DFT results

Within PBEsol on HSE06 geometries, a Ta<sub>i</sub> center in gallium arsenide (charge +1, spin 1, about C3v symmetry, nucleus: Ta with 4 Ga at 2.52 to 2.70 Å and 6 As at 2.83 to 2.89 Å, part of the defect and with the most spin) (remark: transition-metal guests' couplings missed their lab check; much of the isotropic part may be the PAW potential's error; the PAW potential made test molecules' isotropic parts too large; the orbital term is left out, and may be large; the isotropic part lacks core polarization) is found to have an isotropic hyperfine coupling constant of ¹⁸¹Ta of -90.5 MHz.